Computed values

## In₃GaTeSe₃ (Pm, #6), freestanding sheet, 2L
r²SCAN+D3(BJ) results
electron effective mass: 0.16 m₀

## ZrRuAl (Cmcm, #63), neutral missing ruthenium atom (v_Ru), 36 atoms/cell
hybrid DFT (HSE06) results
mean density of states in a window of roughly ±0.4 eV centred on E_F: 0.449 states/eV per atom

## TaW₅ (C2/m, #12), (100) slab, 19.0 Å slab
DFT (LDA) results
mean density of states in a window of roughly ±0.2 eV centred on E_F: 0.568 states/eV per atom

## BaSrS₂O₈ (P3̄m1, #164), nitrogen on the oxygen site (N_O) (1-fold site), 1/24 substitution
hybrid DFT (HSE06) results
calculated maximum gap around the Fermi energy: 3.571 eV
calculated E_gap (HOMO-LUMO): 1.953 eV
total magnetization of the cell: 1 μ_B
maximum site-projected spin moment: 0.543 μ_B

## In₄Sn₄BiSb₃ (P4̄3m, #215)
DFT-PBEsol results
remark: doubtful
mean density of states in a window of roughly ±0.4 eV centred on E_F: 0.337 states/eV per atom

## RuSnPb (Ima2, #46)
r²SCAN+rVV10 results
mean density of states in a window of roughly ±0.4 eV centred on E_F: 0.693 states/eV per atom
energy relative to the composition-weighted average of RuSn₂ and RuPb₂ in their I4/mcm forms: 18.67 meV/atom

## CrMn₂Co (P4/mmm, #123), neutral antisite chromium on the cobalt sublattice (Cr_Co), 32 atoms/cell
DFT (r2SCAN) results
remark: doubtful: a label or description may not fit the structure that was computed
average outward relaxation of the first-neighbor shell around the defect: 0.031 Å

## CrB₂ (R3̄m, #166), (112̄0) slab, 5.8 Å slab
DFT-PBEsol results
magnetic moment per atom: 0.15 μ_B/atom

## BaPdCuGa2 (P4/nmm), (110) surface, 6.5 Å film
DFT (r2SCAN) results
calculated bandgap: 0.00 eV

## LaHS₂ (P2₁/m, #11), neutral missing sulfur atom (v_S) (next to 4 La), 32 atoms/cell
DFT (r2SCAN) results
average outward relaxation of the first-neighbor shell around the defect: 0.097 Å
maximum host-atom displacement: 0.113 Å

## Y₄O (Pm3̄m, #221)
DFT (r2SCAN) results
mean density of states in a window of roughly ±0.4 eV centred on E_F: 1.159 states/eV per atom

## V₄N₂PAs (P6̄m2, #187), carbon on the nitrogen site (C_N), 1/8 substitution
HSEsol results
mean density of states in a window of roughly ±0.4 eV centred on E_F: 0.468 states/eV per atom